{"compound": "parawollastonite (CaSiO3)", "space_group": "P21/c", "method": "r²SCAN", "highest polar longitudinal optical phonon frequency [cm⁻¹]": 1135}
{"compound": "WS2", "space_group": "P-6m2", "method": "r²SCAN and r²SCAN+rVV10", "highest polar longitudinal optical phonon frequency [cm⁻¹]": 442}
{"compound": "Ba2GeTe2F2", "space_group": "P-4m2", "method": "r²SCAN and r²SCAN+rVV10", "highest polar longitudinal optical phonon frequency [cm⁻¹]": 322}
{"compound": "ordered Sr₃Sb₀.₅P₁.₅", "space_group": "P2₁/m, no. 11", "method": "r²SCAN and r²SCAN+rVV10", "highest polar longitudinal optical phonon frequency [cm⁻¹]": 277}
{"compound": "Na2Co(HPO3)2", "space_group": "P212121", "method": "r²SCAN+U and HSE06", "highest polar longitudinal optical phonon frequency [cm⁻¹]": 2513}
{"compound": "CuFe₂(P₂O₇)₂", "space_group": "P2₁/c, no. 14", "method": "r²SCAN+U and HSE06", "highest polar longitudinal optical phonon frequency [cm⁻¹]": 1309}
{"compound": "Ca2SnTe3", "space_group": "Immm", "method": "r²SCAN and r²SCAN+rVV10", "highest polar longitudinal optical phonon frequency [cm⁻¹]": 208}
{"compound": "Ba₂MgP₂", "space_group": "Cmc2₁, no. 36", "method": "r²SCAN and r²SCAN+rVV10", "highest polar longitudinal optical phonon frequency [cm⁻¹]": 335}